When BaFeSeO6 in P312 is calculated with PBEsol, the arithmetic mean of the Voigt and Reuss shear moduli is 47.85 GPa, the Young's modulus (Voigt–Reuss–Hill average) is 125.4 GPa, the c11 is 227.4 GPa, the c12 is 101.8 GPa, the c13 is 59.18 GPa and the c33 is 140.6 GPa.

When the Cs-Cd-Pb compound Cs2CdPb in Cmcm is calculated with SG4, the ΔEf is -0.11 eV atom⁻¹.

We ran SCAN+rVV10 on Zr2Hf2C3N in R-3m and found that its DOS within ~0.2 eV of EF is 0.137 states/eV per atom.

When the La-Pt-Zn compound La2Pt3Zn3 in Amm2 is calculated with MACE-MPA-0 (machine-learned potential), the volume per atom is 20.7 Å3/atom.